## bare Mo(110) surface, H2 adsorbed on a full inhibitor layer of diethyl sulfide (bound by Et2S → C2H5S* + C2H5*; 2.6 per nm²), 1.54 nm² periodic slab model
r2SCAN+rVV10 results
remark: the reference surface relaxed to a lower form
dipole moment change per cell upon adsorption (positive end outward = positive): 0.00 e Å
adsorption-induced change in work function, ΔW: 0.01 eV
zero-point energy (ZPE) contribution to the adsorption energy: 0.03 eV
harmonic-limit adsorption entropy at 250 °C, 1 bar: -53 J/(mol K)

## SiC in P63mc, 4H polytype, in tension along [2-1-10], other stresses relaxed
r2SCAN meta-GGA results
true stress at 1% tensile strain: 4.87 GPa
true stress at 2.5% tensile strain: 11.7 GPa
true stress at 5% tensile strain: 22.0 GPa
true stress at 7.5% tensile strain: 30.8 GPa
true stress at 10% tensile strain: 38.2 GPa
true stress at 12.5% tensile strain: 44.4 GPa

## single I-for-Mo substitution 2.3 Å deep in the Mo/Si-terminated (110) slab of tetragonal MoSi2, I shifts off the site during geometry optimization
r2SCAN+rVV10 on rescaled rev-vdW-DF2 geometries results
remark: the same calculation in rev-vdW-DF2 missed its lab check on pure metals; a host atom moved far off its site; metastable, as a structure with a displaced host atom lies over 1 eV lower
I_Mo defect formation energy with chemical potentials fixed by gas-phase HI minus ½ H2 for I and the elemental solid for Mo: 6.50 eV
segregation energy relative to the equivalent site 4.6 Å below the surface (negative if this site is favored): -2.36 eV

## the gas-phase dissociative electron attachment e⁻ + SiCpF2 → SiF2⁻ + Cp
B2GP-PLYP-D3(BJ)//ωB97X-D3(BJ) results
remark: not checked against measurements
0 K thermochemical threshold energy: 0.83 eV

## the gas-phase dissociative electron attachment e⁻ + SiFClBrI → SiClBrI + F⁻
ωB97M-V//ωB97X-D3(BJ) results
remark: not checked against measurements
0 K thermochemical threshold energy: 3.07 eV

## lone sodium atom on a free-standing one-layer 1T-HfS2 membrane with one missing S atom in the top face
rev-vdW-DF2 on r2SCAN+rVV10 geometries results
remark: the same calculation in r2SCAN+rVV10 missed its lab check; a site away from the opening is lower
binding energy at the most stable site, relative to the free atom (positive = bound): 1.89 eV
energy change from an adatom on the pristine sheet to the most stable site: 0.37 eV

## diamond cubic silicon, Sn(Si)–Zn(Si) center, charge -1, spin 1/2, about C3v symmetry, nucleus: Si with 4 Si at 2.35 to 2.36 Å, 5.99 Å from the atom with the most spin, mean of 3 alike
PBEsol on HSE06 geometries results
remark: the isotropic part lacks core polarization
isotropic ²⁹Si hyperfine parameter A_iso: -8.48 MHz
b(²⁹Si) (A∥ = a + 2b): -1.67 MHz

## [SnF(OH)(H2O)2](aq), disphenoidal geometry, multiplicity 1
B3LYP-D4/C-PCM with no outer waters results
Sn–F bond length: 2.065 Å
length of the Sn–O(H) bond: 2.088 Å
Sn–O(H2O) bond length: 2.582 Å